Calculated properties

C in bcc W (at the Σ13 (510)[001] STGB), at interstitial sites, 3.91 atoms nm⁻² of solute
functional: r2SCAN meta-GGA
shortest C-W contact: 2.24 Å
net atomic charge of the C solute from Bader analysis: -1.56 e
solute-induced expansion normal to the boundary (relative to the clean boundary): 0.06 Å